[HSE12s] Co3Ge (space group Pm-3m): wavenumber of the lowest-lying optical phonon at the Brillouin zone centre (negative if imaginary) = 164.1 cm^-1
[LDA] AlSCl (space group P3m1): wavenumber of the lowest-lying optical phonon at the Brillouin zone centre (negative if imaginary) = 69.42 cm^-1